DFT results

transition-state theory on ωB97M-V//r²SCAN+rVV10 gives the reaction Ru(tmm)(CO)3 → Ru(tmm)(CO)2* + CO (Ru(tmm)(CO)3 = tricarbonyl(trimethylenemethane)ruthenium) at a full inhibitor layer of aniline (bound by aniline → C6H6N* + H*; 1.4 per nm²), less one molecule per cell, on dried amorphous SiO₂ surface exposing strained Si sites (free OH density 1.4 nm⁻²) (1.45 nm² supercell, gas pressure 10 Pa) (remark: not checked against measurements; an unconfirmed saddle; one patch of a glass that a learned potential made; the slab has a lower form; with estimated vibrations) a log₁₀ of the net reaction rate per surface site (s⁻¹) at 150 °C, side reactions ignored of -14.3, a log₁₀ of the net reaction rate per surface site (s⁻¹) at 250 °C, side reactions ignored of -11.8 and a log₁₀ of the net reaction rate per surface site (s⁻¹) at 350 °C, side reactions ignored of -10.1.

transition-state theory on rev-vdW-DF2//r²SCAN+rVV10 gives the reaction SiMe3(NMe2) → C5H14NSi* + H* (by C-H scission; SiMe3(NMe2) = (dimethylamino)trimethylsilane) on Ru(0001) at full monolayer H* coverage on fcc sites (1.01 nm² supercell, gas pressure 10 Pa) (remark: this method missed its lab check on sticking probabilities; a structure isn't fully relaxed; another reaction may be faster; assumes that the H is carried off; the saddle may be that of another motion) a log₁₀ of the net reaction rate per surface site (s⁻¹) at 150 °C, side reactions ignored of -9.1, a log₁₀ of the net reaction rate per surface site (s⁻¹) at 250 °C, side reactions ignored of -7.5, a log₁₀ of the net reaction rate per surface site (s⁻¹) at 350 °C, side reactions ignored of -6.4 and a log₁₀ of the net reaction rate per surface site (s⁻¹) at 450 °C, side reactions ignored of -5.6.

transition-state theory on r²SCAN+rVV10 gives the reaction N-H* + Ru(tmm)(CO)3 → N-Ru(CO)3(tmm·H)* (Ru(tmm)(CO)3 = tricarbonyl(trimethylenemethane)ruthenium) at a full inhibitor layer of CF3COOH (bound by CF3COOH + NH2* → C2O2F3* + NH3; 3.4 per nm²), less one molecule per cell, on a-Si₃N₄ surface bearing 4.3 NH₂ groups and 4.3 NH groups per nm² (1.16 nm² supercell, gas pressure 10 Pa) (remark: not checked against measurements; from a constrained structure, not a true saddle; its edge-sharing tetrahedra may be unusually reactive; one patch of a glass that a learned potential made; the product can fall back, so it assumes a further step that takes 1 s; the slab has a lower form; the true top may be higher; with estimated vibrations) a log₁₀ of the net reaction rate per surface site (s⁻¹) at 150 °C, side reactions ignored of -13.3, a log₁₀ of the net reaction rate per surface site (s⁻¹) at 250 °C, side reactions ignored of -13.4 and a log₁₀ of the net reaction rate per surface site (s⁻¹) at 350 °C, side reactions ignored of -13.4.